Simulation summary

MACE-MPA-0+D3(BJ) (machine-learned potential) run on GeSiO4 (P21), neutral O-site vacancy (VO) (site 3 of 4), 24-atom cell, from the pure elements finished: defect formation energy = 4.51 eV
PBE run on InAl2Sb3 (P3m1), neutral Cu at an interstitial site (Cu_i), 24-atom cell, from the pure elements finished: defect formation energy = 1.43 eV
PBEsol run on AgCuAl (Imm2), neutral Ag-site vacancy (VAg), 27-atom cell, from the pure elements finished: defect formation energy = 0.93 eV
r²SCAN run on HfZrO4 (Pc), neutral Zr interstitial, 24-atom cell, from the pure elements (remark: doubtful: it includes the strain energy of another functional's geometry) finished: defect formation energy = 4.59 eV
PBE run on willemite-II Si3N4 (I-43d), neutral N vacancy, 28-atom cell, N-rich (remark: doubtful) finished: defect formation energy = 5.15 eV
LDA run on SnGe (P3m1), neutral Sn-site vacancy (VSn) (site 1 of 4), 32-atom cell, Ge-rich finished: defect formation energy = 2.37 eV
PBEsol run on Ba2TiNbO6 (P4/mmm), neutral Ti-on-Ba antisite, 30-atom cell, from the pure elements finished: defect formation energy = 4.01 eV
PBEsol run on rutile hafnium(IV) oxide, neutral H at an interstitial site (H_i), 24-atom cell, O-rich finished: defect formation energy = 2.25 eV
PBE run on WC-type niobium(III) nitride (P-6m2), neutral N-site vacancy (VN), 54-atom cell, Nb-rich finished: defect formation energy = 1.91 eV
PBEsol run on RbCu4S3 (P4/mmm), neutral Rb-site vacancy (VRb), 32-atom cell, from the pure elements finished: defect formation energy = 2.34 eV
MACE-MPA-0 (machine-learned potential) run on MgCdGa4O8 (F-43m), neutral O vacancy (next to 1 Cd and 3 Ga), 28-atom cell, from the pure elements finished: defect formation energy = 4.25 eV
PBE run on Li2ReCl6, neutral Re-site vacancy (VRe) in a sheet, 36-atom cell, from the pure elements finished: defect formation energy = 5.99 eV
PET-OMat-S (machine-learned potential) run on Si7Ge (P-43m), neutral Ge-site vacancy (VGe), 32-atom cell, Ge-rich finished: defect formation energy = 3.66 eV
WC run on Ga2Al2GeO8 (C2/m), neutral O self-interstitial (O_i), 39-atom cell, from the pure elements (remark: doubtful: it includes the strain energy of another functional's geometry) finished: defect formation energy = 2.46 eV
PBEsol run on reidite (zirconium(IV) silicate), neutral Si antisite on the Zr site (SiZr), 24-atom cell, from the pure elements finished: defect formation energy = 6.09 eV
PBE+D3(BJ) run on NbMoS2Se2 (P-6m2), neutral S vacancy, 24-atom cell, from the pure elements finished: defect formation energy = 2.90 eV